Ge4Ir6La (P-6m2) was studied in DFT (r2SCAN), where its reflectance at 450 nm equals 49 %, its reflectance at 550 nm equals 50 %, its reflectance at 633 nm equals 50 % and its reflectance at 650 nm equals 50 %.